Calculated properties

| formula | theory | result |
|---|---|---|
| cubic Laves phase HfZn2 | LAK | spin magnetic moment μS on the hafnium atom 0.65 μB |
| C15 HfCo2 | GGA-PBEsol | spin magnetic moment μS on the hafnium atom 0.03 μB; spin magnetic moment μS on the cobalt atom 0.20 μB |